Computed values

1. CaPd3B [Cmcm]: r²SCAN formation energy -0.56 eV per atom
2. LaRh3BP [Cmcm]: r²SCAN formation energy -0.89 eV per atom
3. LaCuGa [P63/mmc]: r²SCAN formation energy -0.47 eV per atom
4. Hf₂Sc₂C₃ [C2/m]: r²SCAN formation energy -0.83 eV per atom
5. Pt₄NiMn₃ [Cmmm]: r²SCAN formation energy -0.61 eV per atom
6. ThNAt [P4/nmm]: r2SCAN+rVV10 formation energy -1.94 eV per atom
7. Ba3CuAg [C2/m]: r2SCAN+rVV10 formation energy -0.07 eV per atom
8. Ti₃FeBi₅O₁₅ [P2₁]: r2SCAN+U formation energy -2.15 eV per atom
9. Ca2MgPt3Si4 [P-4m2]: r²SCAN formation energy -0.87 eV per atom
10. Re₄ThP₂ [Cmmm]: r²SCAN formation energy -0.65 eV per atom
11. TcSeS [F-43m]: r²SCAN formation energy -0.68 eV per atom
12. SnInYLa [Amm2]: r²SCAN formation energy -0.77 eV per atom
13. BiPt₃SbSe₂ [C2/m]: r²SCAN formation energy -0.36 eV per atom
14. CoYH₄ [Cmcm]: r²SCAN formation energy -0.53 eV per atom
15. Ni₆CrV₂ [C2/m]: r²SCAN formation energy -0.10 eV per atom
16. C₁₆H₁₃BrN₂O₅Pd [P-1]: r2SCAN+rVV10 formation energy -0.22 eV per atom
17. IrLa₄ [I4₁/amd]: r²SCAN formation energy -0.44 eV per atom
18. MoO₃ [Pc]: r2SCAN+rVV10 formation energy -2.08 eV per atom; vs experimental value: MoO3 (molybdite, Pnma): formation enthalpy = -745.2 kJ/mol (298 K)
19. KNaTaCl6 [P-31c]: r2SCAN+rVV10 formation energy -1.86 eV per atom
20. W₁₃V₃ [Amm2]: r²SCAN formation energy -0.07 eV per atom
21. Li₆NI₂F [Pmmn]: r²SCAN formation energy -1.31 eV per atom
22. BiPt₄Ba₂Sb₃ [P-4m2]: r2SCAN+rVV10 formation energy -0.84 eV per atom
23. CsLiMgS2 [C2/m]: r2SCAN+rVV10 formation energy -1.60 eV per atom
24. ScNi₂BiO₆ [R3]: r2SCAN+U formation energy -1.84 eV per atom
25. AgCrF6 [P-1]: r2SCAN+U+rVV10 formation energy -2.15 eV per atom
26. ordered PdGe₀.₅Si₀.₅ [P2₁/m]: r²SCAN formation energy -0.46 eV per atom
27. CuRb₂Br₇ [I4/mmm]: r2SCAN+rVV10 formation energy -0.92 eV per atom
28. Al₂InCl₈ [C2/m]: r2SCAN+rVV10 formation energy -1.61 eV per atom
29. UBeSrN₃ [P2₁/m]: r²SCAN formation energy -1.40 eV per atom
30. Eu2GdUO6 [Fm-3m]: r2SCAN+U formation energy -3.34 eV per atom
31. Fe₄La₂SrBa₅O₁₅ [Cc]: r2SCAN+U formation energy -2.75 eV per atom
32. NbTi₂B₆ [P6/mmm]: r²SCAN formation energy -1.01 eV per atom